First-principles data

Be4PoSe3 (Pmn21) by r2SCAN+rVV10 => G-modulus 48 GPa, elastic modulus (E) 119 GPa
PrNb3O9 (Pna21), (010) surface by DFT (r2SCAN) => surface energy 0.93 J m-2